Computed values

DFT (LDA) run on zirconium(IV) sulfide (P3̄m1, No. 164), neutral S_Zr, (0001) biaxial strain ε = -4.5%, 27-atom cell, S-rich limit (remark: doubtful: it includes the strain energy of another functional's geometry) finished: formation energy = 1.02 eV
DFT-PBEsol run on aluminum oxide(112̄0) surface (R3̄, No. 148), slab thickness = 9.6 Å finished: ionization potential = 7.34 eV
AM05 run on bcc potassium metal(001) surface, slab thickness = 5.2 Å (remark: doubtful) finished: density of states within about 0.2 eV of the Fermi level = 0.942 states/eV per atom
PBE+D3 run on Te₃Se (Im3̄m, No. 229) finished: bulk modulus = 60 GPa
DFT-PBE run on rutile TiO2 (P42/mnm), (001) surface, 5.9 Å film finished: mean distance to the nearest neighbour = 1.801 Å, distance between the film's outermost nuclei = 4.736 Å, shortest distance between two atoms = 1.781 Å
DFT-PBEsol run on Rb₄ClF₃ (Pm3̄m, No. 221) finished: electron effective mass = 0.47 m_e
DFT-PBEsol run on Al₂PAs (P3m1, No. 156), Sn_Al (next to 3 As and 1 P), 1-in-18 replacement finished: lattice constant a = 3.968 Å, lattice constant c = 6.448 Å, mean distance from the doped site to its 4 nearest neighbours = 2.598 Å, change in volume per atom = 1.226 %
DFT (r2SCAN) run on Zr2Ti3N5 (C2/m) finished: density of states within about 0.4 eV of the Fermi level = 0.402 states/eV per atom
MACE-MPA-0 (machine-learned potential) run on MgAl (P2/m, No. 10) finished: volume = 19.6 Å³/atom
DFT (LDA) run on ZrBr3 (P63/mcm), neutral Br vacancy, 24-atom cell (remark: doubtful) finished: density of states within about 0.4 eV of the Fermi level = 0.422 states/eV per atom
DFT-PBEsol run on Fe₂CoPd(110) surface (P4/mmm, No. 123), slab thickness = 5.7 Å finished: magnetic moment = 1.98 μB/atom
DFT-PBEsol run on MgCdSSe(112̄0) surface (P3m1, No. 156), slab thickness = 8.3 Å finished: surface energy = 0.40 J/m2
PBE+D4 run on monoclinic lanthanum borate(010) surface, slab thickness = 7.7 Å (remark: doubtful: it includes the strain energy of another functional's geometry) finished: surface energy = 1.21 J/m2
DFT (LDA) run on epsilon-indium monoselenide, atomically thin sheet, 3 layers thick finished: cleavage energy = 0.16 J/m2
MACE-MPA-0 (machine-learned potential) run on Cu₂CdSnO₄ (C2/m, No. 12) finished: bulk modulus = 93 GPa
optB88-vdW run on trigonal iridium ditelluride(101̄0) surface, slab thickness = 3.4 Å finished: density of states within about 0.2 eV of the Fermi level = 1.565 states/eV per atom